Calculated properties

1. interstitial O at the Σ3 (112)[1-10] symmetric tilt grain boundary in CsCl-type NiAl, 1.24 solute atoms per nm²: RPBE (remark: not checked against measurements) E$_{seg}$ at the most stable site vs. the same site type in bulk NiAl (negative if bound) -0.97 eV